lithium hexafluorotantalate [#148]
functional: r²SCAN
cohesive energy Ec including the spin-orbit interaction: 5.29 eV per atom

CuZnSn₂As₄ [#82]
functional: r²SCAN+rVV10
average volume per atom: 24.2 Å³/atom

TaNi₁₂Si₃ [#123]
functional: r²SCAN
unscreened plasma energy of the conduction electrons: 2.19 eV
lowest bare plasma energy over all polarisations: 1.28 eV
ħω of the lowest plasmon: 19.36 eV
−Re(ε)/Im(ε) at a wavelength of 633 nm: 0.26
solar absorptance αs (opaque): 37 %
visible light transmission (VLT) through a 10 nm film: 18 %

MnFe3Ir12 [P4/mmm]
functional: r²SCAN
elastic shear modulus: 166 GPa
E: 421 GPa
Poisson ratio: 0.27
density ρ: 19 g/cm^3
modulus of hydrostatic compression: 301 GPa
universal elastic anisotropy (AU): 0.54

Pd5Sb2Te2 [C2/m]
functional: r²SCAN
distance between the nearest palladium and tellurium atoms: 2.68 angstrom
distance between the nearest palladium and antimony atoms: 2.72 angstrom

MgV₂O₄ [#8]
functional: r²SCAN+U
energy offset ΔE to the next same-spin valence band: 0.15 eV

Ca3Zn4 [Cmcm]
functional: r²SCAN
plasma frequency: 3.67 eV
√⟨v_F²⟩: 4.65 ×10⁵ m/s
bulk resistivity × electron mean free path: 18.9 ×10⁻¹⁶ Ω m²
minimum unscreened plasma frequency: 2.09 eV
largest principal plasma frequency: 4.60 eV
product of bulk resistivity and mean free path (ρ0λ) along the optimal axis: 12.6 ×10⁻¹⁶ Ω m²

CaCr₂Al₉ [#191]
functional: r²SCAN
n(Cr 3d) per atom summed over filled states: 5.4
Cr 3d-band center vs. EF (occupied states): -1.96 eV
n(Al 3p) per atom summed over filled states: 2.2
Al 3p-band center vs. EF (occupied states): -3.80 eV

Y₂NiRu [#225]
functional: r²SCAN
elastic shear modulus: 48.7 GPa
E: 126 GPa
Poisson ratio: 0.29
density ρ: 7.20 g/cm^3
modulus of hydrostatic compression: 100 GPa
universal elastic anisotropy (AU): 0.06

TlPrP₂Se₆ [#14]
functional: r²SCAN+rVV10
hole effective mass at 7° from the normal to the bc plane: 1.0 mₑ
hole effective mass along the b axis: 2.2 mₑ
m* of holes at 7° from the c-axis: 2.7 mₑ

cubic hafnium tungstate
functional: r²SCAN
average QTAIM atomic volume of Hf: 10.0 Å^3
average QTAIM atomic volume of W: 11.4 Å^3
average QTAIM atomic volume of O: 17.9 Å^3

CsK2OsBr8 [P2/m]
functional: r²SCAN+rVV10
n(Cs 5p) per atom summed over filled states: 6.0
Cs 5p-band center vs. EF (occupied states): -7.74 eV
n(K 3p) per atom summed over filled states: 6.0
K 3p-band center vs. EF (occupied states): -13.08 eV
n(Os 5d) per atom summed over filled states: 6.3
Os 5d-band center vs. EF (occupied states): -3.30 eV

LaAgCdF₆ [#102]
functional: r²SCAN shifted to the HSE06 gap
zero-frequency electronic refractive index: 1.52
ε∞: 2.32
index of refraction at 589 nm: 1.54
birefringence in the long-wavelength limit: 0.026
double refraction for 589 nm light: 0.027
Abbe number (νd): 63

Cu₅Au₅In₂ [#12]
functional: r²SCAN
reflectivity (450 nm): 55 %
reflectivity (550 nm): 60 %
reflectivity (633 nm): 73 %
reflectivity (650 nm): 76 %

SrCaLa₂Rh [#123]
functional: r²SCAN
EFG Vzz (Rh): -16.9 ×10²¹ V/m²
Rh quadrupolar asymmetry parameter ηQ: 0.00

ScNiIrSi₃ [#139]
functional: r²SCAN
imaginary dielectric function ε2 (interband only) at 3 eV: 16
imaginary dielectric function ε2 (interband only) at 5 eV: 10